r²SCAN predicts that Ge on the Al site ($\mathrm{Ge_{Al}}$) (next to 6 Al and 6 Ti) in AlC$_{3}$Ti$_{2}$W$_{2}$ in P3m1 (dopant: Ge, 25%) has a density of states N(E) averaged over approximately E$_{F}$ ± 0.4 eV of 0.310 states/eV per atom.
GGA-PBEsol predicts that B2 LaMg has a density of states N(E) averaged over approximately E$_{F}$ ± 0.4 eV of 1.036 states/eV per atom.
r2SCAN+rVV10 gives neutral interstitial H ($\mathrm{H_{i}}$) in fluorite-type H$_{2}$Lu in Fm-3m (24 atoms/cell) a density of states N(E) averaged over approximately E$_{F}$ ± 0.4 eV of 0.165 states/eV per atom.
GGA-PBE gives rock-salt HfC in Fm-3m a density of states N(E) averaged over approximately E$_{F}$ ± 0.4 eV of 0.147 states/eV per atom, an intraband plasma frequency ω$_{p}$ (isotropic average) of 3.550 eV and a ⟨ρλ⟩ (orientational average) of 27.34 10⁻¹⁶ Ω m².
DFT-LDA predicts that In on the Ag site ($\mathrm{In_{Ag}}$) in AgCaGe in P-62m (dopant: In, 16.7%) has a density of states N(E) averaged over approximately E$_{F}$ ± 0.4 eV of 0.453 states/eV per atom.
GGA-PBE gives AlV in P4/mmm a density of states N(E) averaged over approximately E$_{F}$ ± 0.4 eV of 0.783 states/eV per atom.
DFT-LDA predicts that Sb on the Se site ($\mathrm{Sb_{Se}}$) (next to 2 Hf and 1 Zr) in Hf$_{2}$Se$_{4}$Te$_{2}$Zr in C2/m (dopant: Sb, 12.5%) has a density of states N(E) averaged over approximately E$_{F}$ ± 0.4 eV of 0.322 states/eV per atom.
optB86b-vdW predicts that MoS$_{8}$TaW$_{2}$ in Pmm2 has a density of states N(E) averaged over approximately E$_{F}$ ± 0.4 eV of 0.214 states/eV per atom.
vdW-DF predicts that MoNbSe$_{2}$Te$_{2}$ in P-6m2 (remark: doubtful) has a density of states N(E) averaged over approximately E$_{F}$ ± 0.4 eV of 0.468 states/eV per atom.
GGA-PBE gives Ga on the Sn site ($\mathrm{Ga_{Sn}}$) (next to 4 Ge) in Ge$_{3}$SiSn$_{2}$ in P3m1 (1-in-8 replacement) a density of states N(E) averaged over approximately E$_{F}$ ± 0.4 eV of 0.133 states/eV per atom.
GFN1-xTB (tight binding) gives a neutral missing Ge atom ($\mathrm{v_{Ge}}$) (site 2 of 5) in Ge$_{5}$Si$_{2}$Sn in R3m (32 atoms/cell) a density of states N(E) averaged over approximately E$_{F}$ ± 0.4 eV of 0.290 states/eV per atom.
GGA-PBEsol predicts that Ti substituting for Y in YRu3AlSi in P-6m2 (1 in 6) has a density of states N(E) averaged over approximately E$_{F}$ ± 0.4 eV of 0.906 states/eV per atom.
PBE+D3(BJ) predicts that MoNbSe$_{8}$W$_{2}$ in Pmm2 has a density of states N(E) averaged over approximately E$_{F}$ ± 0.4 eV of 0.264 states/eV per atom and an enthalpy of mixing ΔH$_{mix}$ from the Pmm2 end members NbMo$_{3}$Se$_{8}$ and NbW$_{3}$Se$_{8}$ of -1.164 meV per atom.
GGA-PBE gives P substituting for C (next to 4 Si) in NbSi4C5 in Cm (1 in 25) a density of states N(E) averaged over approximately E$_{F}$ ± 0.4 eV of 0.231 states/eV per atom.
r²SCAN predicts that Ta5NbC3 in Cm has a density of states N(E) averaged over approximately E$_{F}$ ± 0.4 eV of 0.362 states/eV per atom.
GGA-PBEsol predicts that Pd on the Pt site ($\mathrm{Pd_{Pt}}$) (next to 3 Co, 3 Ir and 6 Pt) in Co$_{2}$IrPt$_{3}$ in P-3m1 (dopant: Pd, 16.7%) has a density of states N(E) averaged over approximately E$_{F}$ ± 0.4 eV of 1.234 states/eV per atom, a spin polarisation of the electronic states near the Fermi level of -34.43 %, a M$_{tot}$ per cell of 8.389 μ_B and a highest spin magnetic moment among all atomic sites of 1.880 μ_B.
r²SCAN gives L12 HfRh$_{3}$ a density of states N(E) averaged over approximately E$_{F}$ ± 0.4 eV of 0.798 states/eV per atom.
GGA-PBE predicts that NiPtSi in I-4m2 has a density of states N(E) averaged over approximately E$_{F}$ ± 0.4 eV of 0.434 states/eV per atom.
BLYP gives neutral C in an interstitial position ($\mathrm{C_{i}}$) in MoSi$_{6}$W$_{2}$ in Fmmm (27 atoms/cell) a density of states N(E) averaged over approximately E$_{F}$ ± 0.4 eV of 0.179 states/eV per atom.
r²SCAN gives a neutral O interstitial in LiBa3Ru2O9 in P63/mmc (30-atom cell) (remark: not the ground state; doubtful) a density of states N(E) averaged over approximately E$_{F}$ ± 0.4 eV of 0.244 states/eV per atom and a spin polarisation of the electronic states near the Fermi level of 76.34 %.
DFT-LDA gives a neutral Mg vacancy in MgZn2As2P4 in P-42m (36-atom cell) a density of states N(E) averaged over approximately E$_{F}$ ± 0.4 eV of 0.289 states/eV per atom.
DFT-LDA gives Cl on the O site ($\mathrm{Cl_{O}}$) (next to 1 Ta and 2 V) in O$_{4}$TaV in Cmmm (dopant: Cl, 25%) a density of states N(E) averaged over approximately E$_{F}$ ± 0.4 eV of 0.539 states/eV per atom, a spin polarisation of the electronic states near the Fermi level of 46.63 %, a M$_{tot}$ per cell of 2.731 μ_B and a highest spin magnetic moment among all atomic sites of 2.090 μ_B.
GGA-PBE predicts that Zn on the Ag site ($\mathrm{Zn_{Ag}}$) in Ag$_{2}$BiCa$_{4}$Pb in R-3m (1-in-8 replacement) (remark: doubtful) has a density of states N(E) averaged over approximately E$_{F}$ ± 0.4 eV of 0.262 states/eV per atom.
DFT-LDA gives IrPtSi$_{4}$Ti$_{2}$ in Pm (at a (100) biaxial strain of +1.5%, indices referred to the ordered structure's axes) a density of states N(E) averaged over approximately E$_{F}$ ± 0.4 eV of 0.486 states/eV per atom.
DFT-LDA gives B on the C site ($\mathrm{B_{C}}$) (next to 3 Si and 1 Sn) in C$_{2}$GeSi$_{2}$Sn in P3m1 (1-in-8 replacement) a density of states N(E) averaged over approximately E$_{F}$ ± 0.4 eV of 0.089 states/eV per atom.
GGA-PBEsol predicts that AlB2-type NbB2 in P6/mmm has a density of states N(E) averaged over approximately E$_{F}$ ± 0.4 eV of 0.318 states/eV per atom.
SCAN gives HgPb3S4 in Pm-3m a density of states N(E) averaged over approximately E$_{F}$ ± 0.4 eV of 0.160 states/eV per atom.
vdW-DF-C09 predicts that KLiO$_{8}$Ti$_{4}$ in F-43m has a density of states N(E) averaged over approximately E$_{F}$ ± 0.4 eV of 0.364 states/eV per atom.
r²SCAN predicts that Cl substituting for P in MoP in P3m1 (1 in 18) has a density of states N(E) averaged over approximately E$_{F}$ ± 0.4 eV of 0.400 states/eV per atom.
PBEsol+SOC predicts that Hf on the Nb site ($\mathrm{Hf_{Nb}}$) (site 1 of 2) in CN$_{2}$Nb$_{2}$Ti in Imm2 (dopant: Hf, 25%) has a density of states N(E) averaged over approximately E$_{F}$ ± 0.4 eV of 0.373 states/eV per atom.
GGA-PBE predicts that VSi3C4 in P3m1 has a density of states N(E) averaged over approximately E$_{F}$ ± 0.4 eV of 0.254 states/eV per atom, a spin polarisation of the electronic states near the Fermi level of 9.46 % and a highest spin magnetic moment among all atomic sites of 0.369 μ_B.
r²SCAN predicts that a neutral Pd-on-As antisite ($\mathrm{Pd_{As}}$) in AsCdPd$_{5}$ in P4/mmm (28 atoms/cell) has a density of states N(E) averaged over approximately E$_{F}$ ± 0.4 eV of 0.567 states/eV per atom.